Computed values

- CHCHCHCHC(ads) on IrAl(110) with Al/Ir termination: rev-vdW-DF2 (remark: this method missed its lab check) formation energy (against CH4(g) and H2(g)) 5.96 eV
- CN on C-precovered Ir(111) (3.9 C/nm²), A = 1.03 nm²: optB88-vdW//rev-vdW-DF2 (remark: the same calculation in rev-vdW-DF2 missed its lab check on clean surfaces; the search may have missed a lower arrangement of the layer) formation energy (against CH4(g), NH3(g) and H2(g)) 2.59 eV, change in adsorption energy from the clean surface (positive if weaker) 0.25 eV
- one F atom replacing one O atom in amorphous In-Ga-Zn oxide (In:Ga:Zn atomic ratio 10:1:1), O site with original O–In bond lengths of 2.15, 2.15, 2.21 and 2.21 Å, E_F at the CBM, referenced to ½F2 and ½O2: HSE06 (relaxed in HSE06) (remark: a learned potential made the glass; not checked against measurements; one site in one model) formation energy (charge +1) -0.78 eV, formation energy (charge -1) 2.95 eV
- cyclo[CCHCHCHCH](ads) on NiAl(110), Al/Ni-terminated: optB88-vdW//rev-vdW-DF2 (remark: the same calculation in rev-vdW-DF2 missed its lab check) formation energy (against CH4(g) and H2(g)) 6.01 eV